MACE-MPA-0 (machine-learned potential) gives CrW2NbC4 (Pmm2) a lowest optical phonon frequency at Γ (imaginary shown as negative) of 133.4 cm^-1.